formula & system & theory & remark & electron affinity (from the bulk band edge, mean of both faces) [eV] \\
\hline
a free-standing (001) film of 6 cation layers cut from tetragonal (P42/nmc) ZrO2 & indexed on a 3.6 × 3.6 × 5.2 Å cell, with 2 HF taken up on each face per 26 Å² cell & r2SCAN+rVV10 & not checked against measurements; it may have no barrier to the lower form; sensitive to the arrangement of H; only metastable; the k-mesh can miss a band edge & 3.49 \\